Simulation summary

RPBE//rev-vdW-DF2 gives Al(acac)(CH3)* → Al(acac)* + CH3* on the Rh(100) surface (acac: acetylacetonate) an activation barrier from the adsorbed reactant of 0.90 eV. optB88-vdW//rev-vdW-DF2 gives NH3(ads) → NH2(ads) + H(ads) on Ru(0001) at a PF3 precoverage of 2.9 nm⁻² (in-plane cell area 1.02 nm²) (remark: the same calculation in rev-vdW-DF2 missed its lab check on clean surfaces' barriers) an activation barrier from the adsorbed reactant of 1.32 eV, a reverse activation barrier from the separately adsorbed products of 1.30 eV and an energy of the transition state less that on the clean surface, both relative to the gas of -0.16 eV. rev-vdW-DF2 gives CH3CH2I(ads) → C2H5(ads) + I(ads) on Mo(110) at a PF3 precoverage of 3.6 nm⁻² (in-plane cell area 1.12 nm²) (remark: this method missed its lab check on clean surfaces' barriers; further bonds break past the saddle) an activation barrier from the adsorbed reactant of 0.14 eV, a reverse activation barrier from the separately adsorbed products of 2.17 eV and an energy of the transition state less that on the clean surface, both relative to the gas of -0.44 eV.